{"formula": "Ag₂FeScO₄", "sg": "P-3m1, trigonal", "xc": "r²SCAN+U", "mean Bader charge on silver atoms [e]": 0.53, "mean Bader charge on iron atoms [e]": 1.92, "mean Bader charge on scandium atoms [e]": 2.07, "mean Bader charge on oxygen atoms [e]": -1.26}
{"formula": "Sc₅Se₄", "sg": "I4/m, tetragonal", "xc": "DFT (r2SCAN)", "mean Bader charge on scandium atoms [e]": 1.29, "mean Bader charge on selenium atoms [e]": -1.61}